First-principles data

A C atom (in a molecule with no bond to the surface; bonded to 3 H and Hf) of intact adsorbed Hf(MeCp)2Me(OMe) on amorphous SiO2 surface at a coverage of 4.1 Si-CH3 groups per nm² (at a coverage of 0.69/nm²) was studied in HSE06 ΔSCF on r2SCAN+rVV10 geometries (remark: its lab check passed, but had no case like this; one small patch, and a learned potential made the glass), where its core-level C 1s binding energy (from the vacuum level of the adsorbate-free surface, calibrated to one measured line) equals 287.51 eV. Within RPBE ΔSCF on r2SCAN+rVV10 geometries, a C atom (bonded to 3 H and Si; one of 3 alike) of intact adsorbed SiMe3(NMe2) on bare Ru(0001) (coverage 0.99 per nm²) (remark: its lab check passed, but had no case like this; the hole is probably overscreened in this small cell; a charge-transfer final state, so the main line may lie higher) is found to have a core-level C 1s binding energy (from the Fermi level, calibrated to one measured line) of 285.04 eV. Within PBEsol ΔSCF on r2SCAN+rVV10 geometries, a C atom (in C3H9Si; bonded to 3 H and Si; one of 3 alike) of reacted SiMe3Cl (split into C3H9Si (on Ir) and Cl (on Ir)) on clean Ir(111) surface (at a coverage of 0.98/nm²) (remark: its lab check passed, but had no case like this; other products may be lower) is found to have a core-level C 1s binding energy (from the Fermi level, calibrated to one measured line) of 282.91 eV. Within PBEsol ΔSCF on r2SCAN+rVV10 geometries, a C atom (in CH3; bonded to 3 H, and to Si of the surface) of reacted AlMe2Cl (split into CH3AlCl (on Ni and Si) and CH3 (on Si)) on bare NiSi(010), in the setting Pnma, whose b is the shortest axis (coverage 0.89 per nm²) (remark: its lab check passed, but had no case like this; the thin slab distorts; the surface is metastable, as it has a lower form; other products may be lower) is found to have a core-level C 1s binding energy (from the Fermi level, calibrated to one measured line) of 283.58 eV.